Simulation summary

Calculations on trigonal Se (P3_121, #152) (+2% [11-20] uniaxial strain, lateral dimensions fixed) with r2SCAN+D3(BJ) (remark: doubtful: it relaxed to a cell whose proportions differ from the given one's by over 8%) yield a mean electron mass of 0.23 m_e.

With DFT-PBE, we obtain for cubic Cl6CsKSn (F-43m, #216) (-0.8% strain applied along the [001] axis) a mean electron mass of 0.60 m_e.

Calculations on Sn3SiC4 (P-43m) with LAK yield a mean electron mass of 1.39 m_e.

With GLLB-SC, we obtain for nitratine (NNaO3) a mean electron mass of 3.42 m_e.

With AM05, we obtain for TaSbO5 (I4mm) a mean electron mass of 0.92 m_e.

Calculations on hexagonal NaO (P-62m, #189) with DFT (r2SCAN) yield a mean electron mass of 0.71 m_e.

Calculations on monoclinic O6Sr2TeZn (C2/m, #12) with DFT-PBEsol yield a mean electron mass of 0.38 m_e.

With DFT-PBE, we obtain for tetragonal Al2InN4Sc (P4/mmm, #123) (remark: doubtful) a mean electron mass of 0.29 m_e.

Calculations on ScAlN2 (Pna21) with DFT (LDA) yield a mean electron mass of 1.32 m_e.

Calculations on trigonal Al4SSe2Te (P3m1, #156) with DFT (LDA) yield a mean electron mass of 0.45 m_e.

With DFT-PBEsol, we obtain for rhombohedral Li2O11Ta4 (R-3c, #167) a mean electron mass of 1.34 m_e.

With DFT (LDA), we obtain for 2H-CuGaO2 a mean electron mass of 0.47 m_e.

Calculations on orthorhombic CaF6Sr2 (Immm, #71) with PBE+D4 yield a mean electron mass of 0.53 m_e.

Measurements on unstrained In2O3 (Ia-3) find an electron mass of 0.3 m_e (crystalline). Calculations on rhombohedral In2O3 (+3% strain applied along the [0001] axis) with DFT-PBE yield a mean electron mass of 0.15 m_e.

In the lab, SiO2 (amorphous) shows an electron mass of 0.5 m_e (film, tunnelling effective mass, thermally grown thin oxide, Fowler-Nordheim tunnelling). With PBE+D3(BJ), we obtain for SiO2 (P6222) (+1.5% biaxial strain in the (10-10) plane) a mean electron mass of 0.52 m_e.

With DFT-PBEsol, we obtain for orthorhombic GaN3ScY (Imm2, #44) ((001) plane strained biaxially by -1.5%) a mean electron mass of 0.34 m_e.

With DFT (r2SCAN), we obtain for tetragonal H2KLiS2 (P-4m2, #115) (at 16 GPa) a mean electron mass of 0.26 m_e.

Calculations on rhombohedral CoLiOSe (R3m, #160) (at 4.5 GPa) with DFT-PBEsol yield a mean electron mass of 1.80 m_e.

Calculations on orthorhombic ordered Zr0.25Hf0.75O2 (Cmmm, #65) with DFT-PBEsol yield a mean electron mass of 0.84 m_e.

Calculations on trigonal ordered AlSe0.75S0.25 (P3m1, #156) (under biaxial strain of +2.4% in the (0001) plane, other dimensions fixed) with PBE+D3(BJ) yield a mean electron mass of 0.47 m_e.

With LDA+SOC, we obtain for a 2D slab of ordered ZrS1.5Se0.5 (biaxial in-plane strain ε = +1.6%) (remark: doubtful) a mean electron mass of 2.05 m_e.

With r2SCAN+D3(BJ), we obtain for orthorhombic AuLa4LiO8 (Cmmm, #65) a mean electron mass of 1.32 m_e.

With DFT-PBE, we obtain for monoclinic HfO8SiTi2 (C2/m, #12) ((001) plane strained biaxially by +2%) (remark: doubtful) a mean electron mass of 1.31 m_e.

When unstrained SZn (phase not stated) is measured, the electron mass is 0.28 m_e (300 K). With DFT-PBEsol, we obtain for hexagonal SZn (P6_3mc, #186) ((0001) plane strained biaxially by +1.6%) a mean electron mass of 0.16 m_e.